Computed values

According to DFT (r2SCAN), AlCuPdRh (F-43m, cubic) (at a pressure of 3 GPa) (remark: without LO-TO splitting) has a top zone-centre optical mode of 295 cm⁻¹.

According to DFT (r2SCAN), Al₂TeSe₄ (I4/m, tetragonal) (uniaxial strain ∥ [110]: -1%) (remark: without LO-TO splitting) has a top zone-centre optical mode of 417 cm⁻¹.

According to SevenNet-0 (machine-learned potential), TaAlBa₂O₆ (Fm-3m, cubic) (remark: without LO-TO splitting) has a top zone-centre optical mode of 739 cm⁻¹.

At the SevenNet-0 (machine-learned potential) level, SrSc2O4 (P21/m) (remark: without LO-TO splitting) shows a top zone-centre optical mode of 557 cm⁻¹.

According to DFT (PBEsol), In₂AuAgZr₈ (C2/m, monoclinic) (biaxially strained by +3% in the (001) plane) (remark: without LO-TO splitting) has a top zone-centre optical mode of 206 cm⁻¹.

At the hybrid DFT (HSE06) level, BiCd₂YO₆ (R3, rhombohedral) (remark: without LO-TO splitting) shows a top zone-centre optical mode of 654 cm⁻¹.

According to DFT-LDA, Sr2SeH2 (I4/mmm) (+2.25% shear strain between [110] and [001]) (remark: without LO-TO splitting) has a top zone-centre optical mode of 951 cm⁻¹.

According to DFT (r2SCAN), GaBP₂ (P3m1, trigonal) (biaxially strained by -3% in the (0001) plane) (remark: without LO-TO splitting) has a top zone-centre optical mode of 753 cm⁻¹.

According to DFT (PBEsol), Li₃PSe₄ (Pmn2₁, orthorhombic) (at a pressure of 1.5 GPa) (remark: without LO-TO splitting) has a top zone-centre optical mode of 454 cm⁻¹.

At the hybrid DFT (HSE06) level, PbPo (F-43m) (remark: without LO-TO splitting) shows a top zone-centre optical mode of 89 cm⁻¹.

According to DFT (r2SCAN), PtBaTe (P6₃/mmc, hexagonal) (remark: without LO-TO splitting) has a top zone-centre optical mode of 128 cm⁻¹.

According to PET-OMat-S (machine-learned potential), CoRuTa (P6₃/mmc, hexagonal) (at a pressure of 9 GPa) (remark: without LO-TO splitting) has a top zone-centre optical mode of 265 cm⁻¹.